* tetragonal Tl2SeI4 in #139: DFT (PBEsol) lowest q = 0 optical phonon frequency ν_opt (minus sign if imaginary) 21.02 cm-1
* monoclinic ordered In0.375Ga0.625Se0.5S0.5 in #6: PET-OMat-S+D3(BJ) (machine-learned potential) lowest q = 0 optical phonon frequency ν_opt (minus sign if imaginary) 43.50 cm-1
* hexagonal VNiGa in #194: MACE-MPA-0 (machine-learned potential) lowest q = 0 optical phonon frequency ν_opt (minus sign if imaginary) 58.14 cm-1
* tetragonal WPd3Cu2 in #123: EAM (force field) (remark: doubtful: it relaxed to a cell whose proportions differ from the given one's by over 8%) lowest q = 0 optical phonon frequency ν_opt (minus sign if imaginary) 60.68 cm-1
* rhombohedral HfSeHBr in #160: rVV10 lowest q = 0 optical phonon frequency ν_opt (minus sign if imaginary) 111.7 cm-1
* trigonal MoRhCo2 in #156: DFT (PBEsol) lowest q = 0 optical phonon frequency ν_opt (minus sign if imaginary) 102.0 cm-1
* LuBiO4 in P2/c: DFT (PBEsol) lowest q = 0 optical phonon frequency ν_opt (minus sign if imaginary) 39.33 cm-1
* CsSrBi in P4/nmm: DFT (PBEsol) lowest q = 0 optical phonon frequency ν_opt (minus sign if imaginary) 32.56 cm-1
* Hf2ZrS4Se2 in Cm: rVV10 lowest q = 0 optical phonon frequency ν_opt (minus sign if imaginary) 52.05 cm-1
* LaBiO2Te in I4mm: DFT (PBEsol) lowest q = 0 optical phonon frequency ν_opt (minus sign if imaginary) 54.43 cm-1
* rhombohedral Ru3Rh3Co in #160: DFT (PBEsol) lowest q = 0 optical phonon frequency ν_opt (minus sign if imaginary) 70.89 cm-1
* monoclinic Ag2Cr2SnS6 in #12: MACE-MPA-0 (machine-learned potential) lowest q = 0 optical phonon frequency ν_opt (minus sign if imaginary) 22.86 cm-1
* hexagonal SrCu2Sn in #194: DFT (PBEsol) lowest q = 0 optical phonon frequency ν_opt (minus sign if imaginary) 42.90 cm-1
* tetragonal SrPdMnGe2 in #119: PET-OMat-S (machine-learned potential) lowest q = 0 optical phonon frequency ν_opt (minus sign if imaginary) 106.0 cm-1
* Ba2SrPd in Immm: PET-MAD-S 1.6 (machine-learned potential) lowest q = 0 optical phonon frequency ν_opt (minus sign if imaginary) 51.01 cm-1
* WSnS2Se2 in Cm: rVV10 lowest q = 0 optical phonon frequency ν_opt (minus sign if imaginary) 44.52 cm-1
* tetragonal MoRu2Al in #123: PET-OMat-S (machine-learned potential) lowest q = 0 optical phonon frequency ν_opt (minus sign if imaginary) 171.9 cm-1
* hexagonal ZrAgAl in #187: SevenNet-0 (machine-learned potential) (remark: doubtful: it relaxed to a cell whose proportions differ from the given one's by over 8%) lowest q = 0 optical phonon frequency ν_opt (minus sign if imaginary) 82.14 cm-1
* monoclinic TaNb4Se2S2 in #12: PET-OMat-S (machine-learned potential) lowest q = 0 optical phonon frequency ν_opt (minus sign if imaginary) 97.71 cm-1
* trigonal ordered Na0.5Li0.5BeP in #164: MACE-MPA-0+D3(BJ) (machine-learned potential) lowest q = 0 optical phonon frequency ν_opt (minus sign if imaginary) 137.4 cm-1
* orthorhombic ordered Hg0.4Zn0.6Se in #44: SevenNet-0 (machine-learned potential) lowest q = 0 optical phonon frequency ν_opt (minus sign if imaginary) 26.17 cm-1
* orthorhombic TaCo2B4 in #71: PET-OMat-S (machine-learned potential) lowest q = 0 optical phonon frequency ν_opt (minus sign if imaginary) 160.0 cm-1
* orthorhombic Au6Ag5Cu in #71: DFT (PBEsol) lowest q = 0 optical phonon frequency ν_opt (minus sign if imaginary) 55.55 cm-1
* orthorhombic YNbIr2Sb2 in #31: DFT (PBEsol) lowest q = 0 optical phonon frequency ν_opt (minus sign if imaginary) 73.24 cm-1
* monoclinic Bi2STeI2 in #6: PET-OMat-S+D3(BJ) (machine-learned potential) lowest q = 0 optical phonon frequency ν_opt (minus sign if imaginary) 37.02 cm-1
* Ir4CoAl5 in P4/mmm: PET-OMat-S (machine-learned potential) lowest q = 0 optical phonon frequency ν_opt (minus sign if imaginary) 63.14 cm-1
* tetragonal MgZr2Sn in #139: MACE-MPA-0 (machine-learned potential) lowest q = 0 optical phonon frequency ν_opt (minus sign if imaginary) 106.1 cm-1
* tetragonal CoPt in #141: EAM (force field) lowest q = 0 optical phonon frequency ν_opt (minus sign if imaginary) 126.9 cm-1
* tetragonal MgTl2SiSe4 in #121: AM05 lowest q = 0 optical phonon frequency ν_opt (minus sign if imaginary) 19.98 cm-1
* hexagonal Sc2ZrAl6 in #191: PET-MAD-S 1.6 (machine-learned potential) lowest q = 0 optical phonon frequency ν_opt (minus sign if imaginary) 112.0 cm-1
* monoclinic Co2PdNi6 in #12: SevenNet-l3i5 (machine-learned potential) lowest q = 0 optical phonon frequency ν_opt (minus sign if imaginary) 112.3 cm-1
* Mo2Ge3 in C2/m: MACE-MPA-0 (machine-learned potential) lowest q = 0 optical phonon frequency ν_opt (minus sign if imaginary) 66.54 cm-1